DFT (LDA) run on BaPbZr2O6 (Cm) finished: closest interatomic contact involving lead = 2.333 Å